Computed values

## Cu (Fm-3m), solute W on the (111) surface, unreconstructed, with the A step (close-packed, with a square microfacet), on the vicinal (557) surface with terraces 12.4 Å wide, one W per 7.6 Å of step, with W in place of a top-layer Cu atom at the step's foot
PBEsol results
magnetic moment of W: 0.0 μB

## a-Al<sub>2</sub>O<sub>3</sub> with an OH site density of 7.2 sites/nm², reaction C6H6N* + H2O → aniline + OH* at a full inhibitor layer of aniline (bound by aniline + OH* → C6H6N* + H2O; 4.5 per nm²), 1.11 nm² cell, gas at 10 Pa
transition-state theory on optB88-vdW//r2SCAN+rVV10 results
remark: r2SCAN+rVV10 missed its lab check on layers' densities and losses; a higher saddle may lie on the way; one patch of a glass that a learned potential made; the slab has a lower form
Arrhenius activation energy of the reaction from the adsorbed state (250 °C): 1.17 eV
log10 of the rate constant of the reaction from the adsorbed state in s⁻¹ (250 °C): 1.8
log10 of the reverse rate constant in s⁻¹ (250 °C): 3.8
log10 of the reaction probability per collision (250 °C): -7.3

## amorphous SiO2 with 4.1 OH per nm², reaction O-H* + HfCl4 → O-HfCl3* + HCl, 1.45 nm² cell, gas at 10 Pa
transition-state theory on rev-vdW-DF2//r2SCAN+rVV10 results
remark: this method missed its lab check on sticking probabilities; one patch of a glass that a learned potential made; the slab has a lower form
Arrhenius activation energy of the reaction from the adsorbed state (250 °C): 0.44 eV
log10 of the rate constant of the reaction from the adsorbed state in s⁻¹ (250 °C): 8.3
log10 of the reverse rate constant in s⁻¹ (250 °C): 9.6
log10 of the reaction probability per collision (250 °C): -0.4

## wurtzite-type AlN with gadolinium substituted on 16.7% of the cation sites, (0001) film at 0% biaxial strain, one quasi-random Al40Gd8N48 cell, lowest unconstrained path found for polarization reversal in 48 formula units
r2SCAN+rVV10 results
remark: 4f levels left out
volume per cation site (at the transition state): 23.44 Å³
c/a ratio (at the transition state): 1.610
calculated band gap (at the transition state): 3.34 eV

## bare Mo(110) surface, reaction SiMe3(NMe2) → SiMe3* + NMe2* (dissociative adsorption), 1.12 nm² cell
r2SCAN+rVV10 results
zero-point correction to the adsorption energy before reaction: -0.02 eV
zero-point correction to the reaction energy (from the separated reactants to the product): -0.07 eV

## the gas-phase dissociation InMe(vinyl) → In(vinyl) + CH3
r2SCAN-D4//ωB97X-D3(BJ) results
remark: not checked against measurements
bond dissociation energy at 0 K: 1.04 eV

## T-phase (P42/nmc) Hf<sub>0.5</sub>Zr<sub>0.5</sub>O<sub>2</sub> (110) film with 6 layers of metal ions and vacuum on both sides, indexed on a 3.6 × 3.6 × 5.2 Å cell, Hf and Zr in alternate planes, with 1 H2O taken up on each face per 26 Å² cell
r2SCAN+rVV10 results
remark: not checked against measurements; it may have no barrier to the lower form; only metastable
change from the bulk in the spacing between cation layers 1 and 2 (counted from the surface, mean of both faces): 1.1 %
change from the bulk in the spacing between cation layers 2 and 3 (counted from the surface, mean of both faces): -0.6 %
change from the bulk in the spacing between cation layers 3 and 4 (counted from the surface, mean of both faces): 1.5 %

## the reaction TiNI3* + H* → TiNI2* + HI* on N/Ti-terminated TiN(100)
r2SCAN+rVV10//rev-vdW-DF2 results
remark: the same calculation in rev-vdW-DF2 missed its lab check
activation barrier from the separately adsorbed reactants: 1.76 eV

## RbGa<sub>7</sub> (No. 166), r2SCAN structure
PBEsol results
ballistic conductance per area (across the (0001) plane): 0.0691 ×10¹⁵ S/m²
ballistic conductance per area (across the (10-10) plane): 0.206 ×10¹⁵ S/m²
ballistic conductance per area (across the (11-20) plane): 0.209 ×10¹⁵ S/m²
ballistic conductance per area (across the (10-11) plane): 0.202 ×10¹⁵ S/m²

## Si<sub>0.5</sub>Ge<sub>0.5</sub>(100) (2×1) reconstruction with one H on each atom of the dimers, etch step F2(g) → F (on a further Si and a further Ge) + F (on its neighbour Si), with the surface's Si-Ge parted (the first reaction of F2 near the Ge-Si dimer bond of (*Ge)2(*SiH)GeH), 1.22 nm² cell
RPBE//r2SCAN+rVV10 results
remark: not checked against measurements; one random arrangement of the alloy
reaction energy (from the separated reactants to the product): -5.14 eV

## polar orthorhombic (Pca21) Hf0.5Zr0.5O2 with Sc on 6.25% of the cation sites and compensating vacancies on 1.56% of the O sites, stress-free, one quasi-random Hf15Zr15Sc2O63 cell
r²SCAN results
remark: not checked against measurements
lattice constant a: 5.257 Å
lattice constant b: 5.051 Å
lattice constant c: 5.089 Å

## glassy In<sub>2</sub>O<sub>3</sub>, O atom (bonded to 4 In; 3.35 Å from the defect) at interstitial H (charge -1; as a hydroxyl; nearest metals In at 2.9 Å, In at 2.9 Å, In at 2.9 Å, In at 3.0 Å and In at 3.0 Å)
r²SCAN results
remark: not checked against measurements; a learned potential made the glass; it may ionize in a larger cell; metals trap two of the electrons, and in HSE06 such forms are almost never as stable as charge +1; includes a lasting rearrangement of the glass; without the cell's charged background, about 0.2 eV higher per unit of positive charge; with the core hole its sign may differ
initial-state O 1s binding-energy shift (relative to its element's mean in the defect-free film): 0.18 eV
initial-state O 1s binding-energy shift (relative to the same atom without the defect): -0.13 eV

## Ge, H<sub>i</sub>, in the lowest form on its migration path
r²SCAN results
remark: this method missed its lab check
lowest principal value of the elastic dipole (positive if it expands the crystal) (charge -1, Fermi level at the valence band top): 1.8 eV
middle principal value of the elastic dipole (positive if it expands the crystal) (charge -1, Fermi level at the valence band top): 2.1 eV
highest principal value of the elastic dipole (positive if it expands the crystal) (charge -1, Fermi level at the valence band top): 2.1 eV

## half-Heusler NiZnSb
PBEsol + Boltzmann transport results
remark: the same calculation in r2SCAN missed its lab check
electron mean free path at 295 K, as ρλ over the phonon-limited resistivity: 12.8 nm
current-weighted electron mean free path at 295 K: 13.4 nm

## conversion of adsorbed CHCHO and adsorbed oxygen into adsorbed CHCO and adsorbed OH on W(110)
harmonic transition-state theory on optB88-vdW//rev-vdW-DF2 results
remark: the same calculation in rev-vdW-DF2 missed its lab check on barriers
log10 of the forward rate constant in s⁻¹ (200 °C, per site at unit coverages): -8.5
log10 of the forward rate constant in s⁻¹ (300 °C, per site at unit coverages): -4.7
log10 of the forward rate constant in s⁻¹ (400 °C, per site at unit coverages): -2.1
log10 of the backward rate constant in s⁻¹ (300 °C, per site at unit coverages): 1.3

## Nb<sub>7</sub>Ru<sub>6</sub>B<sub>8</sub> (No. 175), r2SCAN structure
LAK results
product ρλ of resistivity and mean free path (constant mean free path, along a): 41.9 ×10⁻¹⁶ Ω m²
product ρλ of resistivity and mean free path (constant mean free path, along c): 12.7 ×10⁻¹⁶ Ω m²
product ρλ of resistivity and mean free path (constant mean free path, from the conductivity's mean over directions): 23.8 ×10⁻¹⁶ Ω m²